Simulation summary

| formula | functional | remark | result |
|---|---|---|---|
| ZnTe, doped with 10^19.95 cm⁻³ As, grown at 1000 °C with anion share 0.15 | VASP (PBEsol with hybrid band edges) | - | log10 p (cm^-3) 19.80; acceptor ionisation energy 0.0495 eV; log10 of the compensating charge density in cm⁻³ 19.4; thermodynamic supersaturation 0.142 eV |
| WS2 doped to 10^20.6 cm⁻³ with niobium and grown at 1100 °C with the anion chemical potential a fraction 1 of the way from the anion-poor to the anion-rich limit | VASP (PBEsol with hybrid band edges) | - | log10 p (cm^-3) 20.60; thermodynamic supersaturation 0.124 eV |
| 4H-SiC crystal grown in hydrogen (10^−1 bar, 1350 °C, anion share 1) with Al incorporated at 10^18.9 cm⁻³ | HSE06 defect energies in mass action | hydrogen from H2 or its compound with the anion, whichever gives it the lower chemical potential | log10 p (cm^-3) 17.74; log10 of the compensating charge density in cm⁻³ 14.41; thermodynamic supersaturation -0.0274 eV |
| GaAs doped to 10^19.21 cm⁻³ with beryllium and grown at 950 °C with the anion chemical potential a fraction 0.41 of the way from the anion-poor to the anion-rich limit | Our DFT code (r²SCAN) | - | log10 p (cm^-3) 19.21; acceptor ionisation energy 0.0202 eV; log10 of the compensating charge density in cm⁻³ 12.92; thermodynamic supersaturation -0.771 eV |
| germanium containing 10^19 gallium atoms per cm³ and grown at 1200 °C | Our DFT code (r²SCAN) | - | log10 p (cm^-3) 19.01; acceptor ionisation energy 0.00847 eV; thermodynamic supersaturation -1.30 eV |
| zinc-doped GaSb with a dopant concentration of 10^20.4 cm⁻³, annealed at 400 °C after growth at 400 °C, an anion share of 0.6 and a hydrogen partial pressure of 10^−1 bar | VASP (PBEsol) | - | log10 p (cm^-3) 20.40; acceptor ionisation energy 0.0105 eV |
| MoS2 doped to 10^20.7 cm⁻³ with tantalum and grown at 1100 °C with the anion chemical potential a fraction 0.8 of the way from the anion-poor to the anion-rich limit | VASP (PBEsol) | - | log10 p (cm^-3) 20.70; thermodynamic supersaturation -0.276 eV |
| GaSe, doped with 10^18 cm⁻³ Zn, grown at 900 °C with anion share 0.8 | HSE06 defect energies in mass action | - | log10 p (cm^-3) 16.21; log10 of the compensating charge density in cm⁻³ 16.02; decimal logarithm of the solubility in atoms per cubic centimetre 18.11; thermodynamic supersaturation -0.0448 eV |
| SnSe doped to 10^20.25 cm⁻³ with sodium and grown at 495 °C with the anion chemical potential a fraction 0.7 of the way from the anion-poor to the anion-rich limit | VASP (PBEsol with hybrid band edges) | - | log10 p (cm^-3) 20.24; acceptor ionisation energy 0.00163 eV; thermodynamic supersaturation 0.135 eV |
| SnS doped to 10^19.5 cm⁻³ with potassium and grown at 650 °C with the anion chemical potential a fraction 1 of the way from the anion-poor to the anion-rich limit | VASP (PBEsol with hybrid band edges) | - | log10 p (cm^-3) 19.83; acceptor ionisation energy 0.00140 eV; log10 of the compensating charge density in cm⁻³ 14.72; thermodynamic supersaturation -0.123 eV |
| WSe2 doped to 10^20.25 cm⁻³ with niobium and grown at 600 °C with the anion chemical potential a fraction 0.15 of the way from the anion-poor to the anion-rich limit | VASP (PBEsol with hybrid band edges) | - | log10 p (cm^-3) 19.90; acceptor ionisation energy 0.139 eV; thermodynamic supersaturation -0.0152 eV |
| diamond (C), doped with 10^20.05 cm⁻³ B, grown at 1700 °C | VASP (PBEsol with hybrid band edges) | - | log10 p (cm^-3) 18.32; decimal logarithm of the solubility in atoms per cubic centimetre 19.76; thermodynamic supersaturation 0.202 eV |
| Si, doped with 10^20.1 cm⁻³ Ga, grown at 1200 °C | Our DFT code (r²SCAN) | - | log10 p (cm^-3) 20.10; thermodynamic supersaturation -0.228 eV |
| zinc-doped CuI with a dopant concentration of 10^16.4 cm⁻³, annealed at 200 °C after growth at 200 °C, an anion share of 1 and a hydrogen partial pressure of 10^−3 bar | VASP (PBEsol with hybrid band edges) | hydrogen from H2 or its compound with the anion, whichever gives it the lower chemical potential | log10 p (cm^-3) 19.03; log10 of the compensating charge density in cm⁻³ 16.09 |
| InAs–47% GaAs solid solution with 10^19.15 cm⁻³ Be doping, grown at 750 °C (anion share 0.7) | VASP (PBEsol with hybrid band edges) | - | log10 p (cm^-3) 19.15; acceptor ionisation energy 0.0173 eV; log10 of the compensating charge density in cm⁻³ 16.72; thermodynamic supersaturation -0.169 eV |